gaseous SO2Cl2, name: sulfuryl chloride
functional: ωB97M-V without VV10//ωB97X-D3(BJ)
electric dipole moment: 1.98 D

gas-phase reaction GaH2(iBu) → GaH + isobutane
functional: ωB97M(2)//PBE0-D3(BJ)
remark: not checked against measurements
ΔH_rxn at 298 K: 46.5 kJ mol⁻¹

Pd migration along the Σ9 (221)[1-10] symmetrical tilt grain boundary in fcc Au
functional: RPBE
remark: the same calculation in r2SCAN missed its lab check; may depend on the cell's width
migration activation energy E_m of interstitial(cy) Pd parallel to [1-10]: 0.52 eV
migration activation energy E_m of interstitial(cy) Pd parallel to [11-4]: 0.55 eV

SiH2CH2CHCH2* → CH2CHCH2* + SiH2* on Ni-terminated δ-Ni2Si(100) (lattice parameters b < a < c)
functional: rev-vdW-DF2
remark: not checked against measurements
reaction energy for separately adsorbed reactants and products: 0.44 eV

bcc W(110)/W(110) interface with 3.5 × 10¹⁴ C atoms/cm² between the two sides, stack given from the bottom upwards, close-packed rows aligned
functional: DFT-PBEsol
remark: the same calculation in r2SCAN missed its lab check; an idealized interface
W_sep (weakest cleavage plane): 6.27 J m⁻²

low-density a-InGaZnO4 (ρ = 5.24 g/cm³), O atom (of a hydroxyl; neighbours In at 2.27 Å (which has 5 O), In at 2.31 Å (6 O), In at 2.31 Å (5 O); H at 0.997 Å; 1.0 Å from the defect) at interstitial H (charge -1; as a hydroxyl; nearest metals In at 2.6 Å, In at 2.6 Å, Ga at 2.7 Å, Ga at 2.8 Å and In at 2.8 Å)
functional: DFT-r2SCAN
remark: such values missed their lab check; a learned potential made the glass; metals trap two of the electrons, and in HSE06 such forms are almost never as stable as charge +1
C_Q (e²qQ/h) of ¹⁷O: -3.94 MHz
EFG asymmetry parameter η: 0.65

alpha-quartz silica in #154, Ag_i, charge 0, spin 1/2, about C2 symmetry, nucleus: Si with 4 O at 1.63 to 1.71 Å and 1 Ag at 2.46 Å, 2.46 Å from the atom with the most spin
functional: PBEsol on HSE06 geometries
remark: this charge is never the stable one; the isotropic part lacks core polarization
A_iso(²⁹Si): -166 MHz
²⁹Si anisotropic hyperfine parameter b (with A∥ = a + 2b): -11.5 MHz

elementary step H2O* + I* → HI* + OH* on Mo(111)
functional: optB88-vdW//rev-vdW-DF2
remark: not checked against measurements
reaction energy for separately adsorbed reactants and products: 1.36 eV

α-alumina in #167, Ga_Al–V_O pair, charge +2, atom: O with 1 Ga at 1.89 Å and 3 Al at 1.90 to 2.00 Å, 1.9 Å from the defect
functional: DFT-r2SCAN
net Bader charge on O in the ground state: -1.56 e
Δq_Bader(O) relative to the pristine bulk: 0.12 e

asymmetric 35.4° grain boundary (1 -4 1)/(-11 -4 5) (Σ27) in CsCl-type IrAl
functional: DFT-r2SCAN
remark: not checked against measurements
E_GB: 1.64 J m⁻²

diamond cubic silicon, B_Si–N_Si pair, charge -1, spin 1/2, about C3v symmetry, nucleus: Si with 4 Si at 2.35 to 2.36 Å, 3.42 Å from the atom with the most spin, mean of 3 alike
functional: r2SCAN on HSE06 geometries
remark: sensitive to the k-mesh; the isotropic part lacks core polarization
A_iso(²⁹Si): -51.4 MHz
²⁹Si anisotropic hyperfine parameter b (with A∥ = a + 2b): -2.92 MHz

vanadium trialuminide in #139, (110) surface plane, outer planes as cut: Al2/AlV/Al2/AlV at depths of 0.0/1.3/2.7/4.0 Å, axes: 3.8 × 3.8 × 8.3 Å
functional: optB88-vdW//rev-vdW-DF2
remark: not checked against measurements
surface formation energy (at mid-range chemical potentials): 1.37 J m⁻²

gas-phase dissociation CF3CF=CHF⁺ → CF3CCHF⁺ (rearranged) + F, parent molecule: (Z)-1,2,3,3,3-pentafluoropropene
functional: ωB97M-V//ωB97X-D3(BJ)
remark: not checked against measurements
D(0 K): 2.50 eV

Si–O bond-breaking reaction in HF-assisted aqueous hydrolysis of a low-k organosilicate, modeled by the Si(CH3)3-OSiH3 cluster, with 3 extra water molecules treated explicitly, 1 mol L⁻¹ etchant, direct pathway involving no adduct
functional: ωB97M-V/SMD//B3LYP-D4
remark: this method missed its lab check; the change with temperature is unreliable
ΔG‡(80 °C, largest rise from reactants or any earlier minimum): 118.9 kJ mol⁻¹
per-bond log10 TST rate (rate in s⁻¹) for 1 M etchant at T = 80 °C: -4.7

otherwise H-covered Si(001)-2×1, with one Sn atom in the nearest like top site that isn't bonded to the site, reaction Si2H6(g) → SiH3* + SiH3* (dissociative adsorption) at the two atoms of one dimer (bare Si and bare Si), 2.36 nm² cell
functional: r2SCAN+rVV10
ΔE_ZPE of the intrinsic activation barrier (adsorbed state → TS): -0.07 eV
ZPE correction to the apparent activation barrier, measured from the separated reactants: -0.04 eV
zero-point vibrational energy (ZPVE) correction to the adsorption energy of the reactant before it reacts: 0.03 eV
zero-point energy correction to the reaction energy from the separated reactants to the product: 0.04 eV

an isolated pair of neutral Li and Ti atoms, lowest electronic state found, head-on collision, by centre-of-mass energy
functional: scalar-relativistic Hartree-Fock
remark: not checked against measurements
classical turning point at 3000 eV: 0.1387 Å

the reaction cyclo[C(CH2CH3)(SiH3)CHCHCHCH]* → cyclo[C(CH2CH3)(SiH2)CHCHCHCH]* + H* on Ni/Si-terminated NiSi(111)
functional: rev-vdW-DF2
remark: not checked against measurements
reaction energy for separately adsorbed reactants and products: -0.89 eV

non-centrosymmetric orthorhombic HfO2 (Pca2_1) with a cation-site Y fraction of 12.5%, a compensating O-site vacancy fraction of 3.12% and dopant clustering on adjacent sites, fully relaxed Hf28Y4O62 supercell, single-domain, x_1 along the long axis and x_3 along P, with P referenced to fluorite
functional: DFT-HSE06
remark: not checked against measurements; functionals disagree widely
piezo coefficient d33: 2.0 pm/V
clamped-film piezoelectric coefficient d33,f along c: 1.14 pm/V

CHCHCHCHCH on CO-precovered Rh(111) (4.0 CO/nm²), slab area 1.01 × 10⁻¹⁴ cm² per cell
functional: rev-vdW-DF2
minimum adsorbate–surface C–Rh distance: 2.02 Å
longest C–C bond in the adsorbed species: 1.46 Å

NH2/NH-terminated β-Si3N4(0001) (6.0 NH2 nm⁻², 6.0 NH nm⁻²), band of the antisymmetric Si-H stretch of SiH2 bonded to I and N (one mode per cell) at the reacting site after the step N-H* + SiH2I2 → N-SiH2I* + HI, computational cell 1.5 nm² in area
functional: r2SCAN+rVV10
remark: such values missed their lab check in r2SCAN+rVV10; the product may have lower forms
harmonic normal-mode frequency: 2238 cm⁻¹
anharmonicity-corrected wavenumber (Morse model): 2161 cm⁻¹
harmonic frequency with H replaced by D: 1618 cm⁻¹

amorphous mixed oxide of indium, gallium and zinc in the atomic proportions 3:1:2, O atom (bonded to 2 In and 2 Zn at 1.94 to 2.16 Å), pristine structure from quench run 5
functional: DFT-r2SCAN
remark: such values missed their lab check; a learned potential made the glass
C_Q (e²qQ/h) of ¹⁷O: -1.80 MHz
EFG asymmetry parameter η: 0.35

O vacancy with added N near the interface of amorphous HfO2 on monolayer WSe2, in the amorphous HfO2, 2.0 Å away from interface 1
functional: HISS
remark: one site in one model; one charge is only metastable; the same calculation in HSE06 missed its lab check
E(0/-1) − E_v, 1L-WSe2: -0.03 eV

the aqueous reaction HF + SiF(OH)2(SiH3) → SiF2(OH)2 + SiH4, undissociated molecules at 1 mol/L in pure water, no explicit solvent
functional: PBE0-D3(BJ)/SMD//B3LYP-D4
remark: checked against only a few measurements; the continuum hydrates HF too weakly
change in Gibbs energy on reaction at 25 °C: -136.9 kJ mol⁻¹

H-covered Ge(001)-2×1, reaction SiH4(g) + H* → SiH3* + H2(g) (exchange with a surface group; the molecule's Si atom gives one of its own H atoms to the leaving group, and takes the surface's) at a surface Ge atom, slab model with a 2.56 nm² lateral cell
functional: transition-state theory on HSE06-D3(BJ)//r2SCAN+rVV10
remark: not checked against measurements
common logarithm of the barrier-crossing frequency per free site, in s⁻¹, from the gas at 1 Torr and 300 °C: -13.5
common logarithm of the barrier-crossing frequency per free site, in s⁻¹, from the gas at 1 Torr and 400 °C: -10.6
common logarithm of the barrier-crossing frequency per free site, in s⁻¹, from the gas at 1 Torr and 500 °C: -8.5
log10 k_ads→TS (k in s⁻¹) at 300 °C: -7.0
log10 k_ads→TS (k in s⁻¹) at 400 °C: -3.8
log10 k_ads→TS (k in s⁻¹) at 500 °C: -1.5

pair of neutral Sr and Xe atoms in vacuum, head-on approach along the lowest potential curve found, at the stated c.m. energy
functional: scalar-relativistic r2SCAN
remark: not checked against measurements
classical turning point at 1 eV: 2.813 Å
classical turning point at 3 eV: 2.429 Å
classical turning point at 10 eV: 2.034 Å
classical turning point at 30 eV: 1.679 Å
classical turning point at 100 eV: 1.291 Å
classical turning point at 300 eV: 0.974 Å

acid dissociation [SeO2(OH)]⁻ ⇌ [SeO3]²⁻ + H⁺ in aqueous solution
functional: ωB97M-V/SMD//B3LYP-D4 with no outer waters and a literature proton hydration energy
remark: this method missed its lab check; the method's mean absolute error on like measurements is 4.1 log units
−log₁₀ K_a (T = 25 °C): 14.4
Δ_rG° at 25 °C: 82.0 kJ mol⁻¹

electron-induced heterolytic dissociation Ru(CO)3(OH2) → Ru(CO)2(OH2)⁻ + CO⁺ in the gas phase
functional: r2SCAN-D4//ωB97X-D3(BJ)
remark: not checked against measurements
0 K thermochemical threshold energy: 14.66 eV

stack of MoS2, WS2 and WS2 (bottom to top) in AbA BaB CbC stacking, stacking order: bottom → top, anions: uppercase, in-plane lattices: strained to match
functional: rev-vdW-DF2
remark: not checked against measurements
E_v vs. top-surface vacuum level: -5.409 eV
E_CBM w.r.t. the vacuum above the top surface: -4.335 eV

PtI4 in Pbca
functional: rev-vdW-DF2
remark: not checked against measurements
formation energy from the elements (from solid Pt and I₂ gas): -0.44 eV per atom

amorphous ternary oxide containing gallium and zinc in a mole ratio of 1 to 5, Zn atom (with a share of the trapped electrons; neighbours O at 1.97, 1.97 and 2.17 Å; nearest metal Zn at 2.53 Å; 2.25 Å from the defect) at an O vacancy (charge 0; the missing O was bonded to 4 Zn; nearest metals Zn at 1.5 Å, Zn at 1.6 Å, Zn at 2.3 Å, Zn at 2.4 Å and Zn at 3.6 Å)
functional: DFT-r2SCAN
remark: such values missed their lab check; a learned potential made the glass
nuclear quadrupole coupling constant C_Q of ⁶⁷Zn: 17.0 MHz
EFG asymmetry parameter η: 0.72

CaZn2Al2 in #139
functional: RPBE + Boltzmann transport
remark: the same calculation in r2SCAN missed its lab check
a-axis phonon-limited resistivity at 673 K: 21.0 μΩ-cm
phonon-limited electrical resistivity along c at 673 K: 29.5 μΩ-cm
direction-averaged phonon-limited resistivity at 673 K: 23.2 μΩ-cm

SiMe3(NHSiMe3) adsorbed on AlN(0001), with NH2 on three in four of the top Al atoms and NH3 on the rest, coverage 1.00 per nm², intact
functional: r2SCAN+rVV10
remark: the slab has an unscreened polarization field
surface deformation energy: 0.01 eV
deformation energy of the adsorbate: 0.05 eV
E_int between the deformed adsorbate and surface: -0.65 eV
nonlocal dispersion contribution to the adsorption energy: -0.46 eV